{"formula": "Zr6CoAl2", "sg": "No. 189", "xc": "r²SCAN", "modulus of elasticity in shear [GPa]": 58, "modulus of elasticity in tension [GPa]": 148}
{"formula": "MnFe3Pd4", "sg": "No. 99", "xc": "r²SCAN", "modulus of elasticity in shear [GPa]": 59, "modulus of elasticity in tension [GPa]": 158}
{"formula": "Li22Be10O21", "sg": "C2", "xc": "r²SCAN", "modulus of elasticity in shear [GPa]": 76, "modulus of elasticity in tension [GPa]": 183}
{"formula": "Ti2W3N5", "sg": "No. 40", "xc": "r²SCAN", "modulus of elasticity in shear [GPa]": 260, "modulus of elasticity in tension [GPa]": 632}
{"formula": "Ti4Fe9Ga3", "sg": "Pm-3m", "xc": "r²SCAN", "modulus of elasticity in shear [GPa]": 49, "modulus of elasticity in tension [GPa]": 132}
{"formula": "2H-vanadium disulfide", "xc": "r²SCAN", "modulus of elasticity in shear [GPa]": 22, "modulus of elasticity in tension [GPa]": 56}
{"formula": "Nb5WBi2", "sg": "No. 99", "xc": "r²SCAN", "modulus of elasticity in shear [GPa]": 22, "modulus of elasticity in tension [GPa]": 59}
{"formula": "Ba2CoSbO6", "sg": "No. 187", "xc": "r²SCAN+U", "modulus of elasticity in shear [GPa]": 69, "modulus of elasticity in tension [GPa]": 172}
{"formula": "Ni3InSnS2", "sg": "No. 166", "xc": "r²SCAN", "modulus of elasticity in shear [GPa]": 38, "modulus of elasticity in tension [GPa]": 98}
{"formula": "Cs2BeAlTiO4(AsO4)", "sg": "No. 7", "xc": "r²SCAN", "modulus of elasticity in shear [GPa]": 24, "modulus of elasticity in tension [GPa]": 61}
{"formula": "tungsten dioxide (WO2)", "sg": "No. 4", "xc": "r²SCAN+U", "modulus of elasticity in shear [GPa]": 139, "modulus of elasticity in tension [GPa]": 351}
{"formula": "Hf3P2N2", "sg": "No. 166", "xc": "r²SCAN", "modulus of elasticity in shear [GPa]": 88, "modulus of elasticity in tension [GPa]": 223}
{"formula": "Nb12Sb7Te21", "sg": "No. 160", "xc": "r²SCAN", "modulus of elasticity in shear [GPa]": 67, "modulus of elasticity in tension [GPa]": 164}
{"formula": "Zr3TiSn4O12", "sg": "No. 148", "xc": "r²SCAN", "modulus of elasticity in shear [GPa]": 20, "modulus of elasticity in tension [GPa]": 50}
{"formula": "LaScSiS", "sg": "No. 63", "xc": "r²SCAN", "modulus of elasticity in shear [GPa]": 50, "modulus of elasticity in tension [GPa]": 128}
{"formula": "Ir3Pt5P3", "sg": "No. 109", "xc": "r²SCAN", "modulus of elasticity in shear [GPa]": 71, "modulus of elasticity in tension [GPa]": 196}
{"formula": "Th3UC4", "sg": "No. 65", "xc": "r²SCAN", "modulus of elasticity in shear [GPa]": 71, "modulus of elasticity in tension [GPa]": 182}
{"formula": "MgZnSe2", "sg": "No. 26", "xc": "r²SCAN", "modulus of elasticity in shear [GPa]": 22, "modulus of elasticity in tension [GPa]": 58}
{"formula": "HfZrOs4Si2", "sg": "No. 123", "xc": "r²SCAN", "modulus of elasticity in shear [GPa]": 114, "modulus of elasticity in tension [GPa]": 299}
{"formula": "LiTlCu2Cd2In2S8", "sg": "Pmm2", "xc": "r²SCAN+rVV10", "modulus of elasticity in shear [GPa]": 20, "modulus of elasticity in tension [GPa]": 53}
{"formula": "K2SrBr4", "sg": "No. 55", "xc": "r²SCAN", "modulus of elasticity in shear [GPa]": 7, "modulus of elasticity in tension [GPa]": 19}
{"formula": "CsRhO2", "sg": "No. 194", "xc": "r²SCAN", "modulus of elasticity in shear [GPa]": 70, "modulus of elasticity in tension [GPa]": 177}
{"formula": "Ra2Nb4O7", "sg": "I4/mmm", "xc": "r²SCAN", "modulus of elasticity in shear [GPa]": 78, "modulus of elasticity in tension [GPa]": 200}
{"formula": "zinc tin arsenide (ZnSnAs2)", "sg": "No. 115", "xc": "r²SCAN+rVV10", "modulus of elasticity in shear [GPa]": 36, "modulus of elasticity in tension [GPa]": 91, "expt.": "ZnSnAs2 (I-42d): Young's modulus 98 GPa"}
{"formula": "TiGa2Ge", "sg": "No. 139", "xc": "r²SCAN", "modulus of elasticity in shear [GPa]": 47, "modulus of elasticity in tension [GPa]": 124}
{"formula": "TiW7As2", "sg": "Pmma", "xc": "r²SCAN", "modulus of elasticity in shear [GPa]": 119, "modulus of elasticity in tension [GPa]": 281}
{"formula": "Zn2InSbN4", "sg": "No. 31", "xc": "r²SCAN+rVV10", "modulus of elasticity in shear [GPa]": 67, "modulus of elasticity in tension [GPa]": 174}
{"formula": "Sc3O4F", "sg": "No. 36", "xc": "r²SCAN", "modulus of elasticity in shear [GPa]": 59, "modulus of elasticity in tension [GPa]": 156}
{"formula": "Na2Ba4C12H7", "sg": "No. 164", "xc": "r²SCAN+rVV10", "modulus of elasticity in shear [GPa]": 47, "modulus of elasticity in tension [GPa]": 115}
{"formula": "Bi7Se11", "sg": "No. 164", "xc": "r²SCAN+rVV10", "modulus of elasticity in shear [GPa]": 15, "modulus of elasticity in tension [GPa]": 40}
{"formula": "MnCo2Pt3", "sg": "No. 65", "xc": "r²SCAN", "modulus of elasticity in shear [GPa]": 89, "modulus of elasticity in tension [GPa]": 232}
{"formula": "Ho2W3O12", "sg": "R-3c", "xc": "r²SCAN", "modulus of elasticity in shear [GPa]": 16, "modulus of elasticity in tension [GPa]": 43}